Calculations on KMo$_{4}$O$_{12}$ (space group C2/m) (spin polarization neglected) with r²SCAN+rVV10 yield a density of 4.34 g/cm³, a cohesive energy of 5.63 eV/atom and a states at Fermi level of 0.06 per eV per atom.
Calculations on Co₂NaO₆Sc (space group Pmc2₁) with hybrid DFT (HSE06) yield a calculated least direct gap of 1.41 eV.
Calculations on HfCuGa (space group P-6m2) with DFT-PBE yield a net moment of 0.00 μB/atom.
Calculations on AlMoO$_{4}$ (space group P-42$_{1}$m) with r²SCAN+U yield a volume of 10.1 Å³/atom.
With DFT (r2SCAN), we obtain for K2NaP (space group P63/mmc) an electronic permittivity by r2SCAN of 5.62.
With DFT-PBE, we obtain for Gd$_{6}$Mg$_{2}$Zn (space group P-62m) a volume of 29.3 Å³/atom.
Calculations on NaYRh4B4 (space group F222) with DFT (r2SCAN) yield an energy of formation of -0.59 eV/atom.
With hybrid DFT (HSE06), we obtain for ScVPd$_{2}$Sn$_{2}$ (space group I-42d) a calculated band gap of 0.88 eV.